Simulation summary

## Sc3Al2N5 [Immm]
r²SCAN results
mean atomic volume: 10.2 Å³/atom

## magnesium monoxide [Fm-3m], Cu at the Mg position (Cu_Mg), 1 out of 16
r²SCAN results
total spin magnetic moment of the cell: 0.999 μB
largest local magnetic moment (spin contribution): 0.644 μB

## Li3In [I4/mmm], (100) surface plane, 6.3 Å thick layer
GGA-PBE results
mean nearest-neighbour (NN) spacing: 2.866 Å
extent of the slab's atomic coordinates along the surface normal: 4.391 Å
closest atom–atom distance: 2.833 Å

## TiW2CN2 [P-6m2]
r²SCAN results
cell length a: 2.879 Å
lattice parameter c: 8.411 Å

## Ta2NbC3 [C2/m], (100) surface plane, 20.0 Å thick layer
PET-OMat-S (machine-learned potential) results
E_surf: 1.20 J/m²

## PbBrI [R3m], two-dimensional structure, layer count 1
rev-vdW-DF2 results
mean nearest-neighbour (NN) spacing: 3.124 Å
z_max − z_min of the atomic positions: 3.594 Å
cell length a: 4.484 Å

## Ge2Si3 [P-1], As at the Ge position (As_Ge) (next to 2 Ge and 2 Si), 1 out of 16
GGA-PBE results
calculated largest E_g near the Fermi energy: 0.509 eV
calculated HOMO-LUMO energy gap ΔE_HL: 0.000 eV

## KO3Br, (11-20) film, about 12 Å thick
PBE0@PBE results
EA: 1.64 eV